First-principles data

With DFT (r2SCAN), we obtain for an O vacancy with added 2 H near the interface of orthorhombic Hf0.5Zr0.5O2(100) on amorphous SiO2 (offset 0.3 Å from interface no. 1 toward the interior of the orthorhombic Hf₀.₅Zr₀.₅O₂) (remark: one site in one model; a metastable level in HSE06; the passivant doesn't stay bonded at the defect; the same calculation in HSE06 missed its lab check) a transition level above valence band of orthorhombic Hf0.5Zr0.5O2 (+4/+3) of 3.91 eV and a transition level above valence band of orthorhombic Hf0.5Zr0.5O2 (+3/+2) of 0.05 eV.